Simulation summary

Formula	Space group	Case	Functional	Remark	Result	lab value
eta-Hf3N2	-	-	HSE06+D3(BJ)	-	calculated band gap 0.00 eV	-
Ir4P4Te3S	R3	+3% biaxial strain in the (0001) plane, other dimensions held	HISS	-	lowest optical phonon at the zone centre (negative if imaginary) 100.9 cm⁻¹	-
Nb-Ir compound NbIr3	Pm-3m	-	DFT-LDA	-	formation energy -0.62 eV per atom	-
NiWB2	Pm	-	r²SCAN	-	density 11.81 g/cm³; mean distance to the nearest neighbour 2.031 Å; mean distance from W to its 7 nearest neighbours 2.277 Å; mean distance from Ni to its 7 nearest neighbours 2.246 Å	-
Sn4GeTe5	I4	+3.38% shear strain between [100] and [001]	GGA-PBEsol	doubtful: the gap is so narrow that the bands may be crossed or inverted	calculated smallest direct gap 0.108 eV	-
Mo-Ru compound Mo3Ru	P4/mmm	-	GGA-PBEsol	-	volume 14.9 Å³ per atom	-
Li2TeS	Cm	-	rev-vdW-DF2	doubtful: the cell and its end members may not have kept one structure	energy of mixing from LiS and LiTe in the P-1 structure 39.05 meV/atom	-
CsHS	R3m	-	r²SCAN	-	volume 31.1 Å³ per atom	-
FrCdCl3 (francium cadmium chloride)	Pm-3m	-	PET-MAD-S 1.6+D3(BJ) (machine-learned potential)	-	longitudinal speed of sound in a polycrystal 3.572 km/s; transverse speed of sound in a polycrystal 1.934 km/s; elastic Debye temperature 209.8 K	-
Sr-Pt-Al compound Sr2PtAl	R3m	+1% uniaxial strain along [11-20]	r²SCAN	without LO-TO splitting	highest zone-center phonon 298 cm⁻¹	-
CaTiAu2Ge	I-4m2	-	PET-OMat-S (machine-learned potential)	-	shear modulus (Hill average) 30.29 GPa; Young's modulus (Hill average) 81.42 GPa; elastic constant C11 114.3 GPa; elastic constant C12 76.33 GPa; elastic constant C13 72.06 GPa; elastic constant C33 114.1 GPa	-
Ag5Sn	C2	-2% biaxial strain in the (100) plane	HSE	-	calculated band gap 0.00 eV	-
GaAl2N3	I4/mmm	+1.6% biaxial strain in the (001) plane	GGA-PBEsol	-	volume 8.8 Å³ per atom	-
Mn-Fe-Al compound MnFeAl	P4/nmm	-	HSE	-	density of states within about 0.2 eV of the Fermi level 0.452 states/eV per atom; spin polarisation near the Fermi level -51.86 %; largest spin moment on one atom 4.089 μB	-
TiCu2Ge (titanium copper germanide)	P4/mmm	-	HSE	without LO-TO splitting	highest zone-center phonon 318 cm⁻¹	-
K2NiF4-type ZnRb2F4	-	-	HSE	-	calculated smallest direct gap 7.740 eV	-
Sc3AlN4 (scandium aluminum nitride)	Pm-3m	+4.5% biaxial strain in the (001) plane, other dimensions held	HSE	-	calculated band gap 1.52 eV	-
Ti-Cr compound Ti2Cr	Cmcm	at 8 GPa	HSE12	-	density of states within about 0.2 eV of the Fermi level 0.721 states/eV per atom	-
InCuSe2 (indium copper selenide)	R-3m	-	rev-vdW-DF2	-	formation energy -0.25 eV per atom	InCuSe2 (I-42d): formation enthalpy -200 kJ/mol
GaBNAs	P-6m2	at 0.5 GPa	HSE06+D3	-	volume 16.2 Å³ per atom	-
InNbO4 (indium niobium oxide)	Pnc2	+2.4% biaxial strain in the (001) plane, other dimensions held	r²SCAN+D3(BJ)	-	energy relative to the unstrained cell 17.61 meV/atom; mean in-plane stress, positive in tension 9.260 GPa	-
ScPtC2 (scandium platinum carbide)	P4/nmm	-	r²SCAN	-	volume 12.3 Å³ per atom	-
LiSr2AuO4	P4/mmm	-	PET-OMat-S+D3(BJ) (machine-learned potential)	-	bulk modulus 93 GPa	-
Ta-Au compound Ta4Au	I4/m	+1% biaxial strain in the (110) plane	PET-OMAD-S (machine-learned potential)	without LO-TO splitting	highest zone-center phonon 165 cm⁻¹	-